DFT results

Zr4CP3 (Pm-3m) by PET-OMAD-S (machine-learned potential) (remark: doubtful: the cell and its end members may not have kept one structure) → energy of mixing ΔE_mix (reference states: ZrC and ZrP, both in space group Fm-3m) 150.3 meV/atom